With PBEsol, we obtain for scheelite strontium tungstate (under an applied pressure of 5 GPa) (remark: doubtful) a conduction-band effective mass of 3.26 m0.
Calculations on InAl3O6 (Cm) (on the lattice of GaAl3O6) with LDA yield a conduction-band effective mass of 0.37 m0.
With PBE, we obtain for Ga2AlN3 (P-3m1) (at 8 GPa) a conduction-band effective mass of 0.28 m0.
Calculations on Sb4S3Se3 (Pm) (+1% uniaxial strain along [010], other dimensions held) with r2SCAN+D3(BJ) yield a conduction-band effective mass of 0.39 m0.